r2SCAN+D3(BJ) run on zinc telluride (R-3m, rhombohedral) finished: calculated band gap Eg = 1.26 eV [lab value: ZnTe (F-43m): band gap 2.3 eV (300 K)]
HSEsol run on alpha-WB (I41/amd), (100) surface, 4.7 Å film finished: calculated band gap Eg = 0.00 eV [lab value: bulk WB (I41/amd): band gap 0 eV (a metal, no gap)]
MS-PBEl run on Ba3Mg2 (P4/mmm) finished: calculated band gap Eg = 0.00 eV
r2SCAN meta-GGA run on (100) AlZn2Cu5 surface (I4/mmm, tetragonal), 5.6 Å film finished: calculated band gap Eg = 0.00 eV
MS1 run on SnPd5 (C2/m, monoclinic) finished: calculated band gap Eg = 0.00 eV
HSE06 hybrid DFT run on (101) InAu4Sc5 surface (P4/mmm, tetragonal), 13.2 Å film finished: calculated band gap Eg = 0.00 eV
DFT-LDA run on Hf2MnIn (P4/mmm), (110) surface, 6.6 Å film finished: calculated band gap Eg = 0.00 eV
HSE06 hybrid DFT run on Cd3Mg2ZnSe5Te (Cm) finished: calculated band gap Eg = 1.97 eV